DFT results

When RuAl4 (P-6m2, no. 187) (at the lattice parameters of AgAl4) is calculated with PBEsol, the phonon-induced electrical resistivity parallel to the basal plane at room temperature is 11.32 μΩ-cm, the ρc (phonon-limited, 300 K) is 9.003 μΩ-cm, the electron-phonon coupling parameter is 0.536 and the mean free path of electrons at room temperature is 9.035 nm.
We ran r2SCAN on AgAu2 (C2/m) and found that its mass density is 15.94 g/cc, its average nearest-neighbour interatomic distance is 2.895 angstrom, its a is 9.264 angstrom, its unit-cell parameter b is 4.089 angstrom, its lattice constant c is 5.841 angstrom and its angle between the a and c axes of the conventional cell is 109.1 °.
We ran HSE06 on La2PdCu (Fm-3m, no. 225) (remark: without LO-TO splitting) and found that its highest phonon wavenumber at q = 0 (without LO–TO splitting) is 101 cm⁻¹.
When SrAuNiZn (R3m) is calculated with BEEF-vdW, the ΔEf is -0.3 eV atom⁻¹.